When Sn₃AlZn₄Sr₂ (C222) is calculated with r2SCAN meta-GGA, the lattice constant a is 6.359 Å, the lattice constant b is 6.362 Å and the lattice constant c is 11.45 Å. When Rb substituting for Ba in Ba2SrInO (P4/mmm) (1 in 12) is calculated with r2SCAN meta-GGA, the lattice constant a is 5.613 Å, the lattice constant c is 5.056 Å, the mean distance from the doped site to its 2 nearest neighbours is 2.956 Å and the change in volume per atom is 0.538 %. We ran r2SCAN meta-GGA on AlIrRuZr (F4̄3m) and found that its lattice constant a is 6.284 Å. When La substituting for Sr in Sr2Au4Ge3Sb (C222) (1 in 6) is calculated with r2SCAN meta-GGA, the lattice constant a is 6.393 Å, the lattice constant b is 6.415 Å, the lattice constant c is 10.98 Å, the mean distance from the doped site to its 17 nearest neighbours is 3.512 Å and the change in volume per atom is -0.332 %. When Mn-site Ti (Ti_Mn) (8-fold site) in Fe₅MnGe₃ (P3̄1m) (substituted fraction x = 1/4) is calculated with DFT (PBEsol) (remark: doubtful), the lattice constant a is 6.952 Å, the lattice constant c is 4.934 Å, the mean distance from the doped site to its 8 nearest neighbours is 2.584 Å and the change in volume per atom is 1.882 %. We ran r2SCAN meta-GGA on Hg₂K₂AsSb (P3m1) and found that its lattice constant a is 4.712 Å, its lattice constant c is 10.08 Å, its density is 5.792 g/cm³, its mean distance to the nearest neighbour is 3.024 Å and its shortest distance between two atoms is 2.720 Å. When AuIr₂La₃Mg₃ (P6̄2m) is calculated with r2SCAN meta-GGA, the lattice constant a is 7.630 Å, the lattice constant c is 4.141 Å, the density is 8.520 g/cm³, the mean distance to the nearest neighbour is 2.915 Å and the shortest distance between two atoms is 2.777 Å. When Al-site Zn (Zn_Al) (site 6 of 7) in Al₇GaP₃As₅ (Pm) (substituted fraction x = 1/14) is calculated with r2SCAN meta-GGA, the lattice constant a is 9.719 Å, the lattice constant b is 3.929 Å, the lattice constant c is 9.729 Å, the mean distance from the doped site to its 4 nearest neighbours is 2.425 Å and the change in volume per atom is -0.138 %. When Co-site Ni (Ni_Co) in Al₄CuCo₂Ru (C2/m) (substituted fraction x = 1/8) is calculated with r2SCAN meta-GGA, the lattice constant a is 5.575 Å, the lattice constant b is 5.574 Å, the lattice constant c is 6.880 Å, the mean distance from the doped site to its 8 nearest neighbours is 2.477 Å and the change in volume per atom is 0.288 %. We ran r2SCAN meta-GGA on Li substituting for Ag (next to 4 Ag and 12 Au) in SrAu8Ag3 (Cm) (16.7% Li) and found that its lattice constant a is 9.538 Å, its lattice constant b is 5.504 Å, its lattice constant c is 9.618 Å, its mean distance from the doped site to its 16 nearest neighbours is 3.218 Å and its change in volume per atom is -0.079 %. When Mo₃WS₂Se₆ (P6̄m2) is calculated with rev-vdW-DF2, the lattice constant a is 3.269 Å and the lattice constant c is 25.75 Å. When In substituting for Mg (next to 1 Se and 3 Te) in Mg2Zn2SeTe3 (P1) (1 in 12) is calculated with r2SCAN meta-GGA, the lattice constant a is 4.360 Å, the lattice constant b is 7.535 Å, the lattice constant c is 7.653 Å, the mean distance from the doped site to its 4 nearest neighbours is 2.840 Å and the change in volume per atom is 0.882 %. We ran r2SCAN meta-GGA on ZnIn2GeO6 (C2/m) and found that its lattice constant a is 9.453 Å, its lattice constant b is 5.374 Å and its lattice constant c is 5.137 Å. We ran r2SCAN meta-GGA on Cu-site Co (Co_Cu) (next to 8 Al and 2 Ru) in Al₈Cu₂IrRu (P422) (substituted fraction x = 1/8) and found that its lattice constant a is 5.942 Å, its lattice constant c is 5.137 Å, its mean distance from the doped site to its 10 nearest neighbours is 2.492 Å and its change in volume per atom is 0.044 %. When C-site B (B_C) (next to 2 Ta and 4 Ti) in Ta₃Ti₅C₄ (Cm) (substituted fraction x = 1/8) is calculated with r2SCAN meta-GGA, the lattice constant a is 10.58 Å, the lattice constant b is 6.127 Å, the lattice constant c is 6.113 Å, the mean distance from the doped site to its 6 nearest neighbours is 2.177 Å and the change in volume per atom is 1.016 %. We ran DFT (PBEsol) on Ta-site Hf (Hf_Ta) in Co₂Ta (Fd3̄m) (substituted fraction x = 1/8) and found that its lattice constant a is 6.661 Å, its mean distance from the doped site to its 16 nearest neighbours is 2.817 Å and its change in volume per atom is 0.803 %.